Simulation summary

Within r2SCAN, orthorhombic Hf4ZnN2 (Cmcm) is found to have a total magnetic moment per atom of 0.00 Bohr magnetons per atom.
Pb7HfSn8Te16 (C2/m) was studied in r2SCAN+rVV10, where its total magnetic moment per atom equals 0.00 Bohr magnetons per atom.